Calculated properties

According to ωB97M-V//ωB97X-D3(BJ), Mo(N(CH₃)₂)4(g) + HCOOH(g) → Mo(N(CH₃)₂)3(HCOO)(g) + HN(CH₃)₂(g) (remark: this method missed its lab check on transition metals' reaction enthalpies) has a heat of reaction ΔH at 298 K of -54.9 kJ/mol, a molar Gibbs energy change on reaction at 100 °C and a pressure of 1 bar of -55.6 kJ/mol, a molar Gibbs energy change on reaction at 200 °C and a pressure of 1 bar of -56.5 kJ/mol, a molar Gibbs energy change on reaction at 300 °C and a pressure of 1 bar of -57.4 kJ/mol and a molar Gibbs energy change on reaction at 400 °C and a pressure of 1 bar of -58.3 kJ/mol.